Computed values

Calculations on the point defect Hf_Zr in Sc2ZrS3 (P6_3/mmc) (on 1 of 6 sublattice sites) with AM05 (remark: doubtful: it includes the strain energy of another functional's geometry) yield a substitutional energy of 0.4 eV. Calculations on a 2D form of HfZrSeTe3 (Cm) (2L) with r2SCAN+D3(BJ) yield a computed bandgap of 0.0 eV. With PBEsol, we obtain for a neutral Ni vacancy in Ir2Ni (Pnma) (24-atom cell) an electronic density of states near the Fermi level (within about 0.4 eV) of 1.342 states/eV per atom. With PBEsol, we obtain for HfPtSi (P2_1/m) an E_f of -1.2 eV atom⁻¹. Calculations on the point defect Sb_S (site 1 of 2) in Ag2Al2S3Se (C2) (on 1 of 12 sublattice sites) with DSH (remark: doubtful: the run may have ended in a false, metastable or unconverged electronic or spin state) yield a computed largest gap near EF of 1.077 eV, a computed energy gap between occupied and unoccupied states of 0.000 eV and a largest atomic spin magnetic moment of 0.453 μ_B. With PBEsol+U, we obtain for Ti substituting for Lu in LiLuC2O6 (R-3) (1 in 4) a net spin magnetic moment per cell of 1 μ_B and a largest atomic spin magnetic moment of 0.940 μ_B. Calculations on a neutral Ir vacancy (next to 2 Ir and 10 Ni) in Ir3Ni5 (Cmmm) (32-atom cell, Ni-rich) with r2SCAN+rVV10 yield a defect formation energy of 1.8 eV. Calculations on PtAg5 (P4/mmm) with MACE-MPA-0 (machine-learned potential) yield an average volume per atom of 17 Å3/atom. Calculations on the (101) surface of Y5Sc4Rh4 (I4/m) (11.8 Å film) with PBEsol yield a γ_surf of 1.2 J/m^2. Calculations on the point defect Bi_Hg in Hg3AsS4Br (P6_3mc) (on 1 of 12 sublattice sites) with MACE-MPA-0 (machine-learned potential) yield a substitutional energy of 0.2 eV. With MACE-MPA-0 (machine-learned potential), we obtain for Nb5Mn4Ru (P4/mmm) (remark: without LO-TO splitting) a maximum zone-center phonon frequency (no LO-TO splitting) of 269 cm⁻¹. Calculations on the point defect V_Se^× (site 2 of 2) in CdZn7Se2Te6 (Pmm2) (supercell of 32 atoms) with HSE06 yield a computed largest gap near EF of 2.139 eV and a computed energy gap between occupied and unoccupied states of 2.139 eV. Calculations on ZnGa2Se4 (Fd-3m) with r2SCAN yield an E_f of -0.6 eV atom⁻¹. Calculations on a (11-20) slab of Ti2RhN (R-3m) (7.3 Å slab) with HISS yield an electronic density of states near the Fermi level (within about 0.2 eV) of 0.561 states/eV per atom. Calculations on Fr3Ag3Sb2 (R-3m) with HSE06 yield a computed largest gap near EF of 1.820 eV and a computed energy gap between occupied and unoccupied states of 1.820 eV. Calculations on P substituting for Se (4-fold site) in Bi5Se8 (F-43m) (12.5% P) with r2SCAN (remark: doubtful: the average over energy may be far from the value at the Fermi level itself, and can even change the other way) yield an electronic density of states near the Fermi level (within about 0.4 eV) of 0.427 states/eV per atom. With r2SCAN, we obtain for a (100) slab of BaAgSi (Immm) (4.5 Å slab) a γ_surf of 0.7 J/m^2. With MS0, we obtain for the point defect Na_Sr in Sr2MgRhO6 (R-3) (on 1 of 6 sublattice sites) (remark: not the ground state; doubtful: it includes the strain energy of another functional's geometry) a substitutional energy of 3.6 eV. With r2SCAN+SOC, we obtain for the point defect Sb_Bi in PtBiSe (P2_13) (on 1 of 8 sublattice sites) (remark: doubtful: it includes the strain energy of another functional's geometry) a substitutional energy of -0.4 eV. With r2SCAN+rVV10, we obtain for the point defect Mn_Ru in Ba3ZrRu2O9 (P6_3/mmc) (on 1 of 4 sublattice sites) (remark: doubtful: the cells may be in different spin or electronic states, so their differences needn't come from the stated change) an electronic density of states near the Fermi level (within about 0.4 eV) of 0.251 states/eV per atom. Calculations on W substituting for Zr (next to 4 Co and 3 Ni) in Zr4CoNi3 (Pmm2) (1 in 16) with MACE-MPA-0 (machine-learned potential) yield a substitutional energy of 1.3 eV. With HISS, we obtain for a (110) slab of Pt4CuGa (C2/m) (10.8 Å slab) a work function φ of 4.8 eV. Calculations on a (001) slab of TiCo (Cmcm) (4.0 Å slab) with r2SCAN+rVV10 yield a work function φ of 4.2 eV. Calculations on a (100) slab of Cd2SnGeP4 (I-4) (8.7 Å slab) with PET-MAD-S 1.6 (machine-learned potential) yield a γ_surf of 0.8 J/m^2. With r2SCAN, we obtain for Cd substituting for Mg (next to 1 Mg, 3 Ru and 12 Zn) in Mg3RuZn8 (P3m1) (1 in 9) a lattice parameter a of 5.059 Å, a c of 8.121 Å, a mean distance between the dopant and its 16 nearest neighbours of 2.971 Å and a volumetric strain based on volume per atom of 0.279 %. With PET-OMat-S (machine-learned potential), we obtain for Pd2CuIn (I4/mmm) (remark: without LO-TO splitting) a maximum zone-center phonon frequency (no LO-TO splitting) of 193 cm⁻¹. Calculations on the (100) surface of La2AuCu (Pmn21) (9.3 Å film) with HSE12 (remark: doubtful: it includes the strain energy of another functional's geometry) yield a γ_surf of 1.0 J/m^2. Calculations on Ag3Cu5 (Cmmm) with r2SCAN yield an electronic density of states near the Fermi level (within about 0.4 eV) of 0.264 states/eV per atom. Calculations on the point defect Sb_Co (6-fold site) in Ti4Co7Ge6 (Im-3m) (on 1 of 14 sublattice sites) with LDA yield an electronic density of states near the Fermi level (within about 0.4 eV) of 1.049 states/eV per atom, a spin polarisation of the electronic states near the Fermi level of 0.21 %, a net spin magnetic moment per cell of 0.139 μ_B and a largest atomic spin magnetic moment of 0.008 μ_B. Calculations on the point defect Al_Pt in PtPd4InGe (P4/mmm) (on 1 of 4 sublattice sites) with PBEsol yield an electronic density of states near the Fermi level (within about 0.4 eV) of 0.237 states/eV per atom. With HSE06, we obtain for a (100) slab of MoRu2Ni (Imm2) (5.4 Å slab) a work function φ of 4.4 eV. Calculations on a (100) slab of V5Au (Cmmm) (6.5 Å slab) with r2SCAN yield an electronic density of states near the Fermi level (within about 0.2 eV) of 1.304 states/eV per atom.